Computed values

Task: estimate the GFN1-xTB (tight binding) result for Al4P3As (I-42m).
Answer: shear modulus (VRH average) 36.04 GPa, aggregate Young's modulus Y (VRH) 92.16 GPa, elastic modulus C<sub>11</sub> 101.0 GPa, elastic modulus C<sub>12</sub> 53.56 GPa, elastic modulus C<sub>13</sub> 53.60 GPa and elastic modulus C<sub>33</sub> 100.6 GPa

Q: What does PET-MAD-S 1.6 (machine-learned potential) give for cubic SnPtZn (F-43m, no. 216)?
A: The shear modulus (VRH average) is 12.60 GPa, the aggregate Young's modulus Y (VRH) is 36.29 GPa, the elastic modulus C<sub>11</sub> is 118.3 GPa, the elastic modulus C<sub>12</sub> is 92.00 GPa, the elastic modulus C<sub>44</sub> is 12.23 GPa and the Voigt-Reuss-Hill Poisson ratio ν<sub>VRH</sub> is 0.440.